Computed values

triclinic GeVSe₃ in P-1 / r2SCAN+rVV10 / effective hole mass at 11 degrees from the direction perpendicular to the a–c plane 4.4 m_e / hole band mass in a direction inclined at 8° to [100] 6.3 m_e / hole effective mass at 8 degrees from the direction perpendicular to the ab plane 26 m_e
monoclinic Gd₃Pd₇P₄ in C2/m / DFT-r2SCAN / rigidity modulus 54.1 GPa / Young's modulus E 144 GPa / Poisson ratio 0.33 / crystallographic density D_x 9.43 g/cc / bulk modulus of elasticity 139 GPa / universal anisotropic index 0.18
monoclinic ScZrAg in C2/m / DFT-r2SCAN / σ_abs/V for a small spherical nanoparticle in water at λ = 400–700 nm 16 μm²/μm³ / σ_abs/V for a small spherical nanoparticle in water at λ = 700–1350 nm 4.1 μm²/μm³
rhombohedral Li₂BaMg₂Si₂ in R-3m / DFT-r2SCAN / Fermi-level DOS projected onto Ba 5d orbitals (per eV per Ba atom) 0.16 / Fermi-level DOS projected onto Si 3p orbitals (per eV per Si atom) 0.089